Simulation summary

Calculations on the ScAgO₂ (101̄7) surface (space group R3̄m) with DFT-r2SCAN (remark: perhaps lowered by a distortion) yield an E_surf of 1.03 J/m2.

With r2SCAN+rVV10, we obtain for Mn₃S₄C₂N₂ (space group C2/m) an average volume per atom of 18.7 A^3/atom.

Calculations on NiFe₂Sb₂ (space group P6̄m2) with DFT-r2SCAN yield a largest site-resolved magnetic moment of 2.77 μ_B, a saturation magnetization of 0.00 T, an abs((N_↑ − N_↓)/(N_↑ + N_↓)) at E_F of 0.00 % and an E(lowest non-FM order) − E(FM) of -47.7 meV per magnetic atom.

Calculations on Ni3SiO5 (space group R-3m) with r2SCAN+U yield an E_form of -1.71 eV/atom.

With DFT-r2SCAN, we obtain for V2Pd4Au (space group C2/m) a calculated bandgap of 0.00 eV.

With r2SCAN+rVV10, we obtain for the As₂TeSeS (001) surface (space group P2₁/m) an E_surf of 0.17 J/m2.

With DFT-HSE06, we obtain for ordered Cr₂Se₀.₅S₂.₅ (space group C2) a net magnetization of 1.20 μB/atom.

With r2SCANh, we obtain for Tc₃La₂O₉ (space group P3̄c1) a calculated minimum direct band gap of 2.55 eV, a calculated density of 6.60 g/cm³ and a signed distance to the hull of all other phases (positive above) of 30 meV/atom.